Compound & Symmetry & System & Theory & Remark & ΔE$_f$ [eV] \\
\hline
ZrGaAl2 & I4/mmm & neutral Al vacancy, 36-atom cell, from the pure elements & HSE06 & doubtful: it includes the strain energy of another functional's geometry & 2.79 \\
Au$_4$Ag$_3$Bi & Pmma & neutral gold antisite on the silver site (AuAg) (site 1 of 3), 32-atom cell, from the pure elements & SCAN+rVV10 & doubtful: it includes the strain energy of another functional's geometry & 0.12 \\
Zr$_2$TaNbTe$_8$ & P$\bar{3}$m1 & neutral zirconium vacancy (VZr), 36-atom cell, from the pure elements & BEEF-vdW & doubtful: it includes the strain energy of another functional's geometry & 4.37 \\
SrNi$_3$Si$_2$ & P6$_3$/mmc & neutral nickel vacancy (VNi) (7-fold site), 36-atom cell, from the pure elements & GGA-PBEsol & - & 1.38 \\
Rh$_5$Ga$_2$Ge & Pbam & neutral gallium vacancy (VGa), 32-atom cell, from the pure elements & PET-OMAD-S (machine-learned potential) & - & 3.08 \\
HfPd14Al & P4/mmm & neutral Pd vacancy (site 5 of 5), 32-atom cell, from the pure elements & LDA & doubtful: it includes the strain energy of another functional's geometry & 2.09 \\
Zr6Pb2O & P4/mnc & neutral Zr vacancy (site 1 of 2), 36-atom cell, from the pure elements & r²SCAN & - & 1.37 \\
TaWMoSe$_6$ & Cm & neutral selenium vacancy (VSe) (site 4 of 6), 27-atom cell, from the pure elements & r²SCAN & doubtful: it includes the strain energy of another functional's geometry & 2.98 \\
Ca$_2$RhPt$_3$Si$_4$ & P$\bar{4}$m2 & neutral silicon vacancy (VSi) (site 1 of 3), 40-atom cell, from the pure elements & PET-MAD-S 1.6 (machine-learned potential) & - & 1.07 \\
Y4S3O4 & Amm2 & neutral Y vacancy (site 3 of 3), 33-atom cell, from the pure elements & GGA-PBEsol & - & 11.16 \\
ScAu$_4$Zn$_2$Al & R$\bar{3}$m & neutral aluminum antisite on the scandium site (AlSc), 32-atom cell, from the pure elements & AM05 & doubtful: it includes the strain energy of another functional's geometry & 1.56 \\
Nb$_{14}$WFe & P4/mmm & neutral iron antisite on the niobium site (FeNb) (site 1 of 5), 32-atom cell, from the pure elements & HSE06 & doubtful: it includes the strain energy of another functional's geometry & 1.52 \\